Simulation summary

NbMoIr6 (P-6m2), +2.4% uniaxial strain along [1-100] by r²SCAN -> average lateral strain -0.537 %
LaGa2 (P6/mmm), +2% uniaxial strain along [1-100] by r²SCAN -> average lateral strain -0.393 %
HgZn5S5Se (P3m1), -2.4% uniaxial strain along [0001] by HSE06 -> average lateral strain 0.677 %
WNi7 (P-6m2), -1.5% uniaxial strain along [1-100] by r²SCAN -> average lateral strain 0.487 %
ZrRuSi (P-62m), +1.5% uniaxial strain along [11-20] by r²SCAN -> average lateral strain -0.427 %
ZrSnS4 (P-4m2), -3% uniaxial strain along [001] by HSE06 -> average lateral strain 0.926 %
Cu2ZnGaTe4 (I-4), -0.5% uniaxial strain along [100] by r²SCAN -> average lateral strain 0.160 %
tetradymite-type Bi2Te2Se, +0.75% uniaxial strain along [1-100] by HSE06+D3 -> average lateral strain -0.262 %